Computed values

r2SCAN run on Mo₂NbPt₂Si₆ (Cm, No. 8) finished: lattice parameter a = 8.851 Å, b-axis length = 3.322 Å, cell parameter along the c axis = 11.14 Å, mass density = 8.818 g cm⁻³, ⟨dNN⟩ = 2.502 Å, lattice parameter β (conventional cell) = 104.1 °
PBEsol+SOC run on Co₅Fe (110) (P4/mmm, No. 123), film thickness 3.5 Å finished: total magnetic moment per atom = 1.96 μB/atom
r2SCAN run on Sn6B3O9BrCl2 (R3) finished: computed Eg = 3.04 eV
LDA run on AsSn, two-dimensional crystal finished: conduction band minimum below the vacuum level = 4.10 eV